First-principles data

compound  method  remark  result
Al0.875Ga0.125N/Al0.25Ga0.75N on AlN(0001)  HSE06 + spin-orbit coupling  this method failed a lab check: barrier for holes  valence-band offset (first layer minus the second layer) -0.599 eV
SrN6 (011)/CuInSe2 (110) heterojunction  r2SCAN+rVV10 with HSE06 band edges  -  valence-band offset (film minus the substrate) -2.21 eV; conduction-band offset (film minus the substrate) 1.97 eV
film of Ti3Sn on SiO2  r2SCAN  a learned potential made the glass  effective work function of the metal on the dielectric 4.10 eV; workfunction of the detached gate metal 4.01 eV; work of separation W_sep without relaxation 0.911 J/m²
Cu (110) on top of AlGa3N4 (010) [wurtzite (11-20)]  r2SCAN+rVV10  this method failed a lab check: work of separation  work per unit area to separate the interface into two free surfaces 1.89 J/m²